Relaxed structures from a DFT study of Li on Zn's site at the Zn core of the 30° Shockley partial in ZnS (F-43m)

They can include metastable forms and reference structures, such as a clean host or a free molecule. Learned potentials proposed many of the starting structures, and made any amorphous part.

The defect in the dipole's cell (LiS288Zn287, charge -1), relaxed in r2SCAN:
576
Lattice="20.4859 -18.6917 0.9476 19.2474 18.6917 -1.1336 0 0 15.2456" pbc="T T T"
Zn 12.668 9.676 -0.459
Zn 25.908 9.763 -0.526
S 12.69 12.033 -0.46
S 25.896 12.075 -0.487
S 21.556 5.834 -0.358
Zn 17.11 6.577 -0.359
Zn 23.741 6.636 -0.42
S 17.101 8.919 -0.396
S 23.715 8.957 -0.439
Zn 19.302 9.708 -0.392
S 19.314 12.044 -0.375
Zn 14.909 12.799 -0.388
Zn 21.519 12.845 -0.403
Zn 21.617 3.507 -0.273
S 21.551 15.175 -0.339
Zn 17.176 15.939 -0.303
S 24.027 -0.403 -0.071
Zn 19.612 0.386 -0.086
Zn 26.159 0.444 -0.112
Zn 12.994 0.326 -0.021
S 22.009 -3.502 0.093
Zn 17.561 -2.729 0.093
Zn 24.201 -2.739 0.115
S 15.393 -3.517 0.168
S 28.749 -3.449 0.219
Zn 28.738 -5.83 0.308
S 13.265 -6.651 0.358
Zn 11.036 -2.732 0.388
Zn 30.989 -2.768 0.536
Zn 8.857 -5.837 0.554
S 8.839 -3.539 0.639
S 35.44 -3.549 0.625
Zn 4.516 -2.707 0.742
S 4.583 -0.373 0.849
S 31.171 -0.406 0.801
S 37.768 -0.414 0.755
Zn 35.596 0.392 0.788
Zn 2.421 0.411 0.913
Zn 9.138 0.306 0.962
S 35.753 2.713 0.977
Zn 4.835 3.516 1.093
Zn 31.482 3.592 1.082
S 9.328 2.675 1.221
S 31.437 5.895 1.185
Zn 29.256 0.641 1.315
Zn 7.122 6.591 1.255
S 29.25 2.88 1.359
S 11.563 5.76 1.417
Zn 27.03 6.687 1.353
S 27.009 8.994 1.374
Zn 24.813 12.87 1.429
Zn 11.575 3.37 1.465
S 24.853 5.86 1.487
Zn 13.767 6.542 1.497
Zn 20.434 6.607 1.544
S 13.777 8.902 1.455
S 20.413 8.938 1.513
Zn 15.984 9.68 1.506
Zn 22.609 9.737 1.471
S 16.007 12.026 1.517
S 22.61 12.063 1.496
Zn 18.217 12.817 1.534
S 16.121 2.706 1.61
S 22.733 2.719 1.645
Zn 18.304 3.484 1.638
Zn 24.887 3.545 1.564
S 18.243 5.821 1.553
S 18.26 15.154 1.596
Zn 20.474 15.961 1.576
S 20.736 -0.4 1.834
S 27.326 -0.384 1.831
Zn 16.316 0.371 1.822
Zn 22.899 0.396 1.817
S 14.17 -0.413 1.889
S 23.086 -15.944 2.024
S 18.69 -3.507 2.006
S 25.359 -3.489 2.04
Zn 20.871 -2.731 1.986
Zn 18.703 -15.175 2.056
S 18.764 -12.842 2.127
S 25.376 -12.828 2.118
Zn 20.967 -12.055 2.101
S 20.989 -9.717 2.121
Zn 23.193 -8.945 2.127
S 16.557 -6.62 2.148
S 23.188 -6.601 2.092
Zn 18.742 -5.837 2.09
Zn 25.392 -5.843 2.129
Zn 14.261 -2.732 2.07
Zn 27.568 -2.745 2.086
Zn 14.399 -12.053 2.201
S 14.389 -9.737 2.248
S 27.624 -9.737 2.195
Zn 16.579 -8.944 2.164
S 29.85 -6.614 2.232
Zn 29.838 -8.985 2.284
Zn 12.158 -5.87 2.269
S 12.125 -3.581 2.259
Zn 9.969 -8.928 2.395
S 9.951 -6.625 2.447
Zn 32.075 -5.883 2.388
S 32.11 -3.524 2.446
Zn 34.35 -2.767 2.531
S 5.579 -3.505 2.635
Zn 7.795 -2.693 2.565
S 7.836 -0.386 2.748
S 34.479 -0.423 2.689
Zn 32.347 0.438 2.72
Zn 38.875 0.394 2.667
S 1.315 -0.392 2.81
Zn 5.706 0.407 2.759
Zn 34.69 3.517 2.886
S 5.933 2.748 3
S 32.476 2.739 3.004
Zn 8.203 3.435 3.112
Zn 30.352 6.677 3.097
S 8.222 5.808 3.168
Zn 28.123 3.641 3.268
S 28.139 5.929 3.257
Zn 10.448 6.542 3.305
S 10.456 8.916 3.256
Zn 25.904 9.766 3.287
S 25.894 12.076 3.326
S 12.766 2.667 3.414
S 14.911 5.801 3.414
Zn 23.736 6.638 3.393
S 17.101 8.919 3.415
S 23.711 8.959 3.374
Zn 12.669 9.675 3.353
Zn 19.302 9.709 3.419
S 12.691 12.033 3.351
S 19.314 12.044 3.436
Zn 14.909 12.799 3.422
Zn 21.519 12.845 3.408
S 26.006 2.748 3.476
Zn 14.954 3.451 3.494
Zn 21.614 3.507 3.541
S 21.554 5.834 3.454
Zn 17.11 6.578 3.452
S 21.551 15.175 3.472
Zn 17.177 15.937 3.508
S 19.441 2.714 3.558
S 10.934 -0.54 3.698
S 17.449 -0.402 3.743
S 24.027 -0.402 3.741
Zn 19.612 0.385 3.726
Zn 26.158 0.444 3.707
Zn 12.994 0.326 3.791
Zn 21.997 -15.168 3.934
S 22.009 -3.502 3.905
Zn 17.56 -2.73 3.904
Zn 24.201 -2.739 3.927
S 19.785 -15.963 3.955
S 22.064 -12.828 4.003
Zn 17.674 -12.058 4.038
Zn 24.279 -12.058 4.023
S 24.305 -9.709 4.037
Zn 19.878 -8.946 4.027
S 19.863 -6.611 3.998
S 26.527 -6.594 4.047
Zn 22.058 -5.84 3.991
S 15.392 -3.519 3.979
S 28.75 -3.446 4.031
S 15.475 -12.852 4.105
S 17.682 -9.729 4.067
Zn 26.52 -8.956 4.091
Zn 15.439 -5.837 4.056
Zn 28.739 -5.83 4.12
Zn 13.286 -8.96 4.162
S 13.264 -6.654 4.168
Zn 11.035 -2.732 4.2
S 11.076 -9.709 4.288
Zn 30.991 -2.771 4.348
Zn 8.855 -5.835 4.368
S 35.44 -3.547 4.435
S 8.838 -3.538 4.452
Zn 4.516 -2.707 4.553
S 31.179 -0.4 4.611
S 37.77 -0.414 4.565
Zn 35.6 0.385 4.607
S 4.583 -0.373 4.66
Zn 2.422 0.411 4.723
Zn 9.138 0.307 4.774
S 35.747 2.71 4.786
Zn 4.837 3.516 4.905
Zn 31.468 3.606 4.917
S 9.327 2.676 5.033
S 31.44 5.901 4.997
Zn 29.26 0.633 5.136
Zn 7.123 6.591 5.066
S 29.25 2.875 5.169
S 11.563 5.759 5.228
Zn 27.026 6.689 5.173
S 27.009 8.994 5.183
Zn 24.811 12.87 5.242
Zn 11.575 3.37 5.277
S 24.852 5.86 5.297
Zn 13.767 6.542 5.308
S 13.777 8.902 5.266
S 20.411 8.939 5.325
Zn 15.984 9.679 5.317
Zn 22.607 9.739 5.284
S 16.008 12.025 5.327
S 22.608 12.064 5.307
Zn 18.217 12.816 5.345
S 16.12 2.705 5.422
Zn 24.891 3.545 5.377
S 18.242 5.821 5.365
Zn 20.433 6.608 5.357
S 18.261 15.153 5.407
Zn 20.475 15.961 5.387
S 22.737 2.719 5.455
Zn 18.303 3.485 5.45
S 20.737 -0.399 5.646
S 27.327 -0.384 5.644
Zn 16.316 0.371 5.633
Zn 22.901 0.396 5.631
S 14.17 -0.414 5.7
S 23.088 -15.944 5.835
S 18.69 -3.507 5.817
Zn 20.871 -2.731 5.798
Zn 18.705 -15.176 5.866
S 18.762 -12.844 5.939
S 25.376 -12.828 5.93
Zn 20.967 -12.056 5.912
S 20.987 -9.717 5.932
Zn 23.192 -8.945 5.939
S 23.187 -6.601 5.903
Zn 18.742 -5.837 5.902
Zn 25.392 -5.843 5.941
S 25.359 -3.489 5.852
Zn 14.261 -2.733 5.881
Zn 27.569 -2.749 5.901
Zn 14.407 -12.047 6.024
S 27.624 -9.737 6.006
Zn 16.581 -8.942 5.978
S 16.556 -6.62 5.96
S 29.85 -6.614 6.043
S 14.389 -9.735 6.062
Zn 29.839 -8.985 6.096
Zn 12.158 -5.871 6.082
S 12.125 -3.583 6.069
Zn 9.971 -8.934 6.207
Zn 32.075 -5.885 6.199
S 9.952 -6.63 6.255
S 32.111 -3.526 6.256
Zn 34.351 -2.771 6.344
S 5.578 -3.504 6.447
Zn 7.793 -2.692 6.377
S 34.484 -0.427 6.503
Zn 32.354 0.435 6.543
Zn 38.878 0.393 6.48
S 1.318 -0.392 6.621
S 7.835 -0.385 6.56
Zn 5.705 0.408 6.571
Zn 34.694 3.516 6.708
S 5.932 2.748 6.812
S 32.481 2.738 6.795
Zn 8.203 3.435 6.923
Zn 30.354 6.676 6.93
S 8.222 5.808 6.979
Zn 28.128 3.64 7.1
S 28.14 5.927 7.068
Zn 10.447 6.542 7.117
S 10.456 8.915 7.067
Zn 25.904 9.765 7.1
S 25.894 12.076 7.136
S 12.766 2.666 7.225
S 14.911 5.801 7.226
Zn 23.737 6.638 7.207
S 17.1 8.92 7.227
S 23.711 8.958 7.184
Zn 12.668 9.675 7.164
Zn 19.301 9.709 7.232
S 12.69 12.032 7.163
S 19.313 12.044 7.248
Zn 14.91 12.795 7.233
Zn 21.518 12.845 7.221
S 26.009 2.747 7.286
Zn 14.954 3.451 7.306
S 21.554 5.834 7.264
Zn 17.109 6.578 7.264
S 21.55 15.175 7.284
Zn 17.178 15.936 7.32
S 19.442 2.714 7.369
Zn 21.616 3.507 7.352
S 10.933 -0.54 7.509
Zn 19.612 0.386 7.537
Zn 26.163 0.444 7.527
S 17.449 -0.401 7.554
S 24.03 -0.401 7.553
Zn 12.994 0.325 7.602
Zn 22 -15.168 7.744
S 22.01 -3.501 7.716
Zn 17.56 -2.729 7.716
Zn 24.202 -2.738 7.74
S 19.788 -15.964 7.763
S 22.063 -12.828 7.815
Zn 24.279 -12.058 7.834
S 24.304 -9.71 7.848
Zn 19.878 -8.945 7.839
S 19.864 -6.611 7.81
Zn 22.058 -5.84 7.802
S 15.392 -3.518 7.791
S 28.749 -3.449 7.843
S 15.476 -12.852 7.921
Zn 17.675 -12.059 7.854
S 17.682 -9.729 7.879
Zn 26.52 -8.956 7.903
S 26.526 -6.595 7.858
Zn 15.439 -5.837 7.869
Zn 28.738 -5.831 7.933
Zn 13.287 -8.96 7.981
S 13.265 -6.654 7.98
Zn 11.035 -2.732 8.011
S 11.077 -9.71 8.097
Zn 8.855 -5.835 8.177
S 35.442 -3.554 8.244
Zn 30.991 -2.773 8.161
S 8.838 -3.538 8.261
Zn 4.515 -2.706 8.366
S 31.177 -0.411 8.414
S 37.776 -0.417 8.376
Zn 35.606 0.384 8.425
S 4.583 -0.373 8.472
Zn 2.421 0.411 8.536
Zn 9.138 0.306 8.585
S 35.764 2.708 8.592
Zn 4.834 3.515 8.717
S 9.327 2.675 8.844
Zn 31.494 3.592 8.751
S 31.44 5.894 8.814
Zn 7.122 6.59 8.877
Zn 29.27 0.64 8.955
S 29.258 2.879 8.986
S 11.562 5.759 9.04
Zn 27.032 6.685 8.995
S 27.01 8.992 8.993
Zn 11.575 3.37 9.088
S 24.854 5.859 9.107
Zn 13.766 6.541 9.12
S 13.776 8.901 9.078
S 20.412 8.939 9.137
Zn 15.984 9.679 9.129
Zn 22.609 9.738 9.097
S 16.007 12.024 9.14
S 22.609 12.063 9.119
Zn 24.812 12.87 9.054
S 16.121 2.706 9.233
Zn 24.894 3.544 9.191
S 18.243 5.821 9.176
Zn 20.434 6.607 9.169
Zn 18.216 12.816 9.158
S 18.26 15.153 9.22
Zn 20.473 15.961 9.2
S 22.738 2.719 9.264
Zn 18.304 3.485 9.261
Zn 16.316 0.371 9.444
Zn 22.902 0.396 9.443
S 14.17 -0.413 9.512
S 20.738 -0.399 9.457
S 27.334 -0.382 9.458
S 23.085 -15.944 9.648
S 18.69 -3.507 9.629
Zn 20.871 -2.731 9.61
Zn 18.711 -15.175 9.676
S 25.376 -12.828 9.741
Zn 20.967 -12.055 9.725
S 20.989 -9.717 9.743
S 23.188 -6.6 9.714
Zn 18.742 -5.837 9.714
S 25.36 -3.489 9.663
Zn 14.261 -2.732 9.693
Zn 27.57 -2.745 9.714
S 18.764 -12.843 9.752
Zn 14.402 -12.053 9.849
S 27.623 -9.738 9.817
Zn 16.579 -8.944 9.793
Zn 23.193 -8.945 9.75
S 16.557 -6.62 9.771
Zn 25.392 -5.842 9.753
S 14.39 -9.737 9.876
Zn 29.838 -8.986 9.907
S 29.849 -6.616 9.855
Zn 12.158 -5.87 9.894
S 12.125 -3.582 9.88
Zn 9.97 -8.931 10.018
Zn 32.074 -5.884 10.012
S 9.951 -6.626 10.064
S 32.11 -3.527 10.07
Zn 34.354 -2.78 10.156
Zn 7.794 -2.693 10.188
S 5.578 -3.505 10.258
S 34.498 -0.447 10.313
Zn 32.376 0.443 10.332
Zn 38.876 0.394 10.293
S 1.317 -0.392 10.434
S 7.835 -0.386 10.371
Zn 5.706 0.407 10.383
Zn 34.667 3.502 10.506
S 5.932 2.747 10.623
S 32.509 2.702 10.575
Zn 8.202 3.434 10.735
S 8.221 5.807 10.791
Zn 30.373 6.677 10.775
Zn 28.148 3.63 10.945
S 28.146 5.924 10.879
Zn 10.447 6.541 10.928
S 10.455 8.914 10.879
Zn 25.908 9.763 10.912
S 25.896 12.075 10.947
S 12.766 2.667 11.036
S 14.911 5.801 11.037
Zn 23.741 6.636 11.018
S 17.1 8.919 11.039
S 23.714 8.957 10.996
Zn 12.668 9.674 10.976
Zn 19.302 9.708 11.044
S 12.69 12.031 10.975
Zn 14.909 12.794 11.047
Zn 21.518 12.845 11.032
S 26.008 2.748 11.093
Zn 14.954 3.451 11.118
S 21.557 5.834 11.076
Zn 17.11 6.577 11.075
S 19.313 12.044 11.06
S 21.55 15.175 11.096
Zn 17.175 15.938 11.132
S 19.443 2.715 11.18
Zn 21.618 3.507 11.162
S 10.933 -0.54 11.32
Zn 19.612 0.386 11.348
Zn 26.165 0.447 11.341
S 17.45 -0.4 11.365
S 24.031 -0.401 11.364
Zn 12.994 0.326 11.414
S 22.01 -3.502 11.527
Zn 17.561 -2.728 11.527
S 19.782 -15.964 11.58
Zn 21.995 -15.169 11.558
S 22.064 -12.829 11.626
Zn 24.279 -12.058 11.646
S 19.865 -6.611 11.621
Zn 22.059 -5.84 11.614
S 15.393 -3.517 11.602
Zn 24.203 -2.738 11.551
S 15.475 -12.858 11.739
Zn 17.663 -12.063 11.667
S 17.684 -9.73 11.69
S 24.304 -9.71 11.659
Zn 26.52 -8.957 11.714
Zn 19.878 -8.946 11.65
S 26.527 -6.596 11.669
Zn 15.439 -5.835 11.68
Zn 28.739 -5.829 11.743
S 28.752 -3.449 11.654
Zn 13.284 -8.959 11.796
S 13.266 -6.65 11.791
Zn 11.035 -2.732 11.823
S 11.074 -9.701 11.903
Zn 8.857 -5.837 11.989
Zn 30.992 -2.752 11.972
S 35.441 -3.556 12.062
S 8.839 -3.539 12.073
Zn 4.516 -2.707 12.177
S 31.178 -0.399 12.225
S 37.77 -0.415 12.19
Zn 35.598 0.39 12.233
S 4.583 -0.373 12.284
Zn 2.421 0.411 12.348
Zn 9.138 0.306 12.397
S 35.742 2.712 12.414
Zn 4.835 3.515 12.528
Li 31.482 3.586 12.522
S 31.44 5.908 12.633
S 9.327 2.675 12.656
Zn 7.122 6.59 12.689
Zn 29.261 0.659 12.755
S 29.252 2.875 12.816
Zn 27.039 6.682 12.798
S 27.014 8.991 12.806
Zn 11.575 3.37 12.9
S 11.562 5.759 12.851
S 24.857 5.857 12.919
Zn 13.767 6.542 12.931
S 13.777 8.901 12.889
S 20.413 8.938 12.948
Zn 15.984 9.679 12.941
Zn 22.61 9.737 12.907
S 22.61 12.063 12.93
Zn 24.813 12.869 12.864
S 16.122 2.706 13.045
Zn 24.897 3.54 12.996
S 18.244 5.821 12.987
Zn 20.435 6.607 12.979
S 16.007 12.024 12.953
Zn 18.216 12.817 12.969
S 18.26 15.154 13.031
Zn 20.473 15.962 13.011
S 22.738 2.719 13.076
Zn 18.305 3.485 13.072
S 14.17 -0.412 13.323
S 20.737 -0.399 13.268
S 27.331 -0.392 13.269
Zn 16.316 0.372 13.256
Zn 22.901 0.396 13.252
S 18.692 -3.505 13.44
Zn 20.873 -2.73 13.421
S 23.086 -15.944 13.459
Zn 18.692 -15.178 13.492
Zn 20.965 -12.057 13.535
S 23.187 -6.603 13.526
Zn 18.745 -5.834 13.524
S 25.357 -3.493 13.474
Zn 14.261 -2.732 13.504
Zn 27.566 -2.747 13.52
S 18.763 -12.845 13.562
S 25.376 -12.828 13.552
S 20.988 -9.718 13.555
S 27.623 -9.738 13.629
Zn 16.583 -8.939 13.601
Zn 23.192 -8.947 13.561
S 16.56 -6.615 13.582
Zn 25.391 -5.845 13.563
Zn 14.359 -12.049 13.652
S 14.4 -9.725 13.685
Zn 29.838 -8.985 13.719
S 29.849 -6.615 13.666
Zn 12.159 -5.87 13.705
S 12.126 -3.581 13.692
Zn 9.978 -8.935 13.829
Zn 32.074 -5.882 13.822
S 9.953 -6.628 13.878
S 32.109 -3.526 13.88
Zn 34.348 -2.768 13.966
Zn 7.795 -2.693 14
S 5.579 -3.505 14.069
S 34.478 -0.431 14.123
Zn 38.875 0.394 14.103
S 1.316 -0.392 14.245
S 7.836 -0.386 14.183
Zn 5.706 0.407 14.194
Zn 32.354 0.468 14.167
Zn 34.644 3.506 14.329
S 5.932 2.747 14.435
S 32.476 2.73 14.452
Zn 8.203 3.435 14.546
Zn 30.369 6.68 14.508
S 8.222 5.808 14.602
Zn 28.124 3.629 14.681
S 28.145 5.926 14.696
Zn 10.447 6.542 14.74
S 10.456 8.915 14.69
S 12.767 2.667 14.848
S 14.911 5.801 14.849
S 25.998 2.747 14.917
Zn 14.955 3.451 14.929
S 19.443 2.715 14.992
S 10.934 -0.54 15.132
S 17.449 -0.401 15.177
S 19.782 -15.964 15.389
Zn 21.994 -15.169 15.368
S 22.064 -12.829 15.437
S 19.865 -6.611 15.433
Zn 22.058 -5.841 15.425
S 15.477 -12.854 15.538
Zn 17.666 -12.061 15.473
Zn 24.279 -12.058 15.457
S 17.685 -9.729 15.502
S 24.304 -9.71 15.471
Zn 26.52 -8.957 15.525
Zn 19.878 -8.946 15.462
S 26.526 -6.596 15.481
Zn 15.439 -5.836 15.49
Zn 13.283 -8.96 15.594
S 11.073 -9.698 15.73
